Computed values

## gas-phase dissociative ionization e⁻ + Sb(OH)(OiPr)2 → Sb(OH)(OiPr)⁺ + OiPr + 2 e⁻
PBE0-D3(BJ)//ωB97X-D3(BJ) results
remark: not checked against measurements
0 K thermochemical limit for the reaction: 10.23 eV

## gallium zinc oxide (amorphous, 1 Ga per 2 Zn), O atom (bonded to 4 Zn; 3.97 Å from the defect) at interstitial H (charge +1; as a hydroxyl; nearest metals Ga at 2.4 Å, Zn at 2.4 Å, Zn at 2.5 Å, Zn at 2.9 Å and Zn at 3.0 Å)
HSE06 on r²SCAN geometries results
remark: such values missed their lab check; a learned potential made the glass; includes a lasting rearrangement of the glass; the sign means little, as η is near 1
¹⁷O NMR quadrupolar coupling parameter C_Q: -2.33 MHz

## Li on free-standing pristine graphene under +2% biaxial strain (tensile), where it lands
r²SCAN+rVV10 results
remark: this method missed its lab check
perpendicular distance from the mid-plane of the sheet: 1.72 Å

## initially clean Rh(111) after adsorption of 24.1 O atoms per nm², reaction O(g) → O(surface), 0.75 nm² cell
RPBE//r²SCAN+rVV10 results
remark: r2SCAN+rVV10 missed its lab check; a rebuilt layer, which a real surface needn't reach; r2SCAN+rVV10's magnetism here may be an artefact
avg. reaction energy, zero to current coverage: -3.70 eV

## reaction RhCl3* + H* → RhCl2* + HCl* on Si-terminated MnP-type RhSi(011) (axes b < a < c) precovered with 15.2 H per nm², 1.58 nm² cell
RPBE//rev-vdW-DF2 results
remark: an adsorbed state may be short-lived; the barrier may be too low, as DFT didn't follow the whole path; a lower path may have been missed
reaction barrier referenced to the separately adsorbed reactants: 1.15 eV

## indium gallium oxide (amorphous, 3 In per 1 Ga), In atom (bonded to 5 O; to 6 O without the defect; 2.23 Å from the defect) at an O vacancy (charge +2; the missing O was bonded to 3 In and 1 Ga; nearest metals In at 2.2 Å, Ga at 2.2 Å, In at 2.3 Å, In at 2.5 Å and In at 3.3 Å)
r2SCAN results
remark: not checked against measurements; a learned potential made the glass; the structure isn't a minimum in HSE06; without the cell's charged background, about 0.2 eV higher per unit of positive charge; with the core hole its sign may differ
initial-state chemical shift of the In 1s binding energy from its mean in the defect-free film: 0.25 eV
initial-state In 1s core-level shift (CLS) from the same atom's binding energy in the pristine structure: 0.53 eV

## argutite (germanium dioxide), defect pair of As at the Ge position and As at the Ge position (As_Ge–As_Ge), charge 0
r2SCAN results
O Bader charge averaged over 2 atoms located 1.3 Å from the center of the defect: -1.21 e
O Bader charge averaged over 2 atoms located 2.4 Å from the center of the defect: -1.25 e
O Bader charge averaged over 2 atoms located 2.5 Å from the center of the defect: -1.25 e
O Bader charge averaged over 2 atoms located 3.1 Å from the center of the defect: -1.24 e
O Bader charge averaged over 2 atoms located 3.2 Å from the center of the defect: -1.26 e
O Bader charge averaged over 2 atoms located 3.6 Å from the center of the defect: -1.29 e

## wurtzite GaN in P63mc, Sn on Ga's site next to a vacancy of N, charge +1, spin 1/2, about C1 symmetry, nucleus: Ga with 3 N at 1.92 to 1.94 Å, 3.4 Å from the atom with the most spin
r²SCAN on HSE06 geometries results
remark: the isotropic part lacks core polarization; in a test radical the isotropic part was over 25% off the all-electron value
isotropic hyperfine parameter a(⁶⁹Ga): 464 MHz
axial hyperfine coupling constant b of ⁶⁹Ga (with A∥ = a + 2b): 30.7 MHz